Simulation summary

1. amorphous HfO₂ surface with an OH density of 6.7 nm⁻², reaction C4H7O2* + H* → C3H8 + CO2* at a full inhibitor layer of butanoic acid (bound by nPrCOOH + OH* → C4H7O2* + H2O; 5.0 per nm²), supercell area of 1.19 nm²: HSE06-D3(BJ)//r²SCAN+rVV10 (remark: r2SCAN+rVV10 missed its lab check on layers' densities and losses; a product that is written as adsorbed lies loose; one patch of a glass that a learned potential made; other bonds change too) ΔE_rxn to the adsorbed products 1.49 eV, ΔE_rxn to the separated products 1.93 eV, desorption energy of the gaseous by-product 0.44 eV
2. elementary step CH₃CCH* → CH₂CCH* + H* at the N/Ti-terminated (100) surface of TiN: optB88-vdW//rev-vdW-DF2 (remark: not checked against measurements) ΔrE for separately adsorbed species -0.03 eV
3. the reaction CHCHCHCCH* → CHCCHCHC* + H* on Cu(111): rev-vdW-DF2 (remark: not checked against measurements) ΔrE for separately adsorbed species 0.46 eV
4. the reaction TaBr* + H* → Ta* + HBr* on N-terminated ε-TaN(10-11): r²SCAN+rVV10//rev-vdW-DF2 (remark: this method puts whole depositions too far uphill) ΔrE for separately adsorbed species 3.39 eV
5. otherwise clean Si(001)-(2×1) surface, reaction PHC(CH3)3* → PC(CH3)3* + H* (decomposition of an adsorbed fragment; the group's H moves to a surface Si atom that is three or more bonds from its site, and its P atom bonds to a surface Si atom that is two bonds from its site) at the two atoms of one dimer (Si-PHC(CH3)3 and Si-H), surface supercell of 2.36 nm²: rev-vdW-DF2//r²SCAN+rVV10 (remark: not checked against measurements) reaction energy, E(products) − E(reactants) -0.31 eV, reaction energy to the product at the most stable site found -0.57 eV
6. the reaction CH3CH(CH2)NC(CH3)NCH(CH3)CH3* → CH3CH(CH3)NC(CH3)N* + CH3CHCH2* on Al/Ni-terminated NiAl(110): rev-vdW-DF2 (remark: not checked against measurements) ΔrE for separately adsorbed species -0.24 eV
7. amorphous SiO₂ surface with an OH density of 4.1 nm⁻², reaction O-[C2H6ClSi]* + Hf(NMe2)4 → O-Hf(NMe2)3* + [C2H6ClSi]NMe2 (Hf(NMe2)4 = tetrakis(dimethylamido)hafnium) at a full inhibitor layer of dichlorodimethylsilane (bound by SiMe2Cl2 + H* → SiC2H6Cl* + HCl; 2.8 per nm²), supercell area of 1.45 nm²: ωB97M-V//r²SCAN+rVV10 (remark: not checked against measurements; one patch of a glass that a learned potential made; the slab has a lower form) energy change of reaction from isolated reactants to adsorbed products 0.07 eV, reaction energy between isolated reactants and isolated products -0.61 eV
8. bare Mo(110), reaction F* + SiMe3* → SiMe3F (ligand's removal by a reducing agent's fragment; following SiMe3F → SiMe3* + F*; the grafted Si is bonded to three Mo of the surface), 1.12 nm² cell: r²SCAN+rVV10 (remark: not checked against measurements) ΔE_rxn (separated products) 1.41 eV, E_rxn, adsorbed final state, no desorption 0.72 eV, desorption energy of the gaseous product 0.69 eV
9. the reaction Ti(N(CH3)2)2(CH3)Cl* → Ti(N(CH3)2)2Cl* + CH3* on Al-terminated Al3Ti(110): RPBE//rev-vdW-DF2 (remark: this method puts whole depositions too far uphill) ΔrE for separately adsorbed species -0.48 eV
10. bare Ru(0001) slab, reaction C6H9* + H2O → hexyne + OH* at a full inhibitor layer of 3-hexyne (bound by hexyne → C6H9* + ½ H2; 3.2 per nm²), supercell area of 1.57 nm²: r²SCAN+rVV10 (remark: this method missed its lab check on layers' densities and losses) energy change of reaction from isolated reactants to adsorbed products -0.60 eV, reaction energy between isolated reactants and isolated products 2.18 eV, reaction energy including product desorption, relative to the separated reactants, with the surface annealed 1.91 eV, desorption energy of the gaseous by-product 2.78 eV
11. H-loss step CH₃CH₂CH₂C* → CH₃CH₂CHC* + H* on the ScSi(010) slab (Sc/Si-terminated, bulk cell edges c < a < b): optB88-vdW//rev-vdW-DF2 (remark: not checked against measurements; the program warned about an electronic state) ΔrE for separately adsorbed species -0.07 eV
12. cleavage of hydrogen from surface-bound CH₃NCH, with CH₂NCH and H both staying adsorbed, on θ-CuAl₂(001) terminated by aluminum: r²SCAN+rVV10//rev-vdW-DF2 (remark: not checked against measurements) ΔrE for separately adsorbed species 0.41 eV
13. reaction Ir(MeCp)(chd)* → Ir(MeCp)* + chd* on Ir(211), chd: 1,3-cyclohexadiene: RPBE//rev-vdW-DF2 (remark: this method puts whole depositions too far uphill) ΔrE for separately adsorbed species -1.96 eV
14. reaction Mo(N(CH3)2)2(NH3)* → Mo(HN(CH3)2)(N(CH3)2)(NH2)* on Mo/N-terminated β-Mo2N(001): RPBE//rev-vdW-DF2 (remark: this method puts whole depositions too far uphill) ΔrE for separately adsorbed species -0.33 eV
15. reaction ScCl* → Sc* + Cl* on Al/Sc-terminated Al3Sc(111) precovered with 12.1 N per nm², A = 1.16 nm²: r²SCAN+rVV10//rev-vdW-DF2 (remark: this method puts whole depositions too far uphill; the surface itself rearranges; the layer rearranges into a higher form than its reference, and a lower one may exist; the layer rearranges into a lower form than its reference; the layer has a lower arrangement that the search missed; may include a further rebuilding of the surface) ΔrE for separately adsorbed species 0.58 eV
16. the reaction Ti(N(CH3)2)2(Cp)* → Ti(N(CH3)2)(Cp)* + N(CH3)2* on Si-terminated TiSi(210) (axes b < c < a): r²SCAN+rVV10//rev-vdW-DF2 (remark: this method puts whole depositions too far uphill) ΔrE for separately adsorbed species -0.10 eV